Simulation summary

formula, case, theory, remark, electric quadrupole coupling constant C_Q of the O-17 nucleus [MHz], EFG asymmetry parameter η
a-InGaZnO₄ at a low density of 5.24 g/cm³, "O atom (bonded to 1 In and 2 Ga; 3.86 Å from the defect) at interstitial H (charge -1; as H on metal; nearest metals In at 1.8 Å, Zn at 2.0 Å, Zn at 2.4 Å, Zn at 2.5 Å and In at 3.2 Å)", DFT-r2SCAN, such values missed their lab check; a learned potential made the glass; usually not the lowest form at this charge, 3.50, 0.56